DFT results

## InGaAlAs3 (Imm2)
DFT-PBEsol results
length of lattice vector a: 4.101 angstrom
unit-cell parameter b: 4.108 angstrom
cell length c: 17.46 angstrom
D_calc: 4.927 g/cc
mean nearest-neighbor separation: 2.491 angstrom
shortest nearest-neighbor distance: 2.465 angstrom

## argutite (GeO2), Sb_Ge center, 1/8 substitution
DFT (LDA) results
remark: doubtful: it includes the strain energy of another functional's geometry
substitutional energy: 2.73 eV

## face-centered cubic Pt
DFT-PBE results
DOS near EF (about ±0.4 eV): 1.485 states/eV per atom

## WMoS2Te2 (P-6m2, No. 187), Re_Mo center, 1 in every 4, with -1.6% equibiaxial strain parallel to (0001) in the ordered crystal's frame
r2SCAN+rVV10 results
substitutional energy: 1.69 eV

## fcc Ir, (110) surface plane, film thickness 4.1 Å
revPBE results
DOS near EF (about ±0.2 eV): 1.639 states/eV per atom

## PtPd2Hg (C2/m)
DFT-PBE results
remark: without LO-TO splitting
highest Γ-point phonon frequency: 189 cm⁻¹

## AlCu (P4/mmm, No. 123), H_i[0] center, in the aluminum-rich limit, using a cell of 32 atoms
PBE+D3 results
remark: doubtful: it includes the strain energy of another functional's geometry
energy of formation: 0.98 eV

## BiSbSeTe2 (R3m, No. 160), two-dimensional structure, 1-layer
DFT (LDA) results
remark: doubtful
electron affinity (EA): 4.22 eV

## PdNiSi2 (Pmn21), neutral Ni vacancy, 32-atom cell, from the pure elements
MACE-MPA-0 (machine-learned potential) results
energy of formation: 1.92 eV

## SrPd2Ge2 (I4/mmm), La substituting for Sr, 1 in 5
DFT-r2SCAN results
length of lattice vector a: 4.403 angstrom
cell length c: 10.23 angstrom
avg. dopant–NN distance (18 neighbors): 3.414 angstrom
volumetric strain based on volume per atom: -0.495 %

## Pb2ZnO3 (P4mm), Ag substituting for Zn (site 1 of 2), 1 in 4
DFT-r2SCAN results
remark: doubtful
total magnetic moment per cell: 0.375 μ_B
max. atomic spin moment ms: 0.153 μ_B

## TaW2 (Fmmm, No. 69), (001) surface plane, film thickness 20.3 Å
DFT-r2SCAN results
remark: doubtful: it includes the strain energy of another functional's geometry
surface energy γ: 3.49 J/m²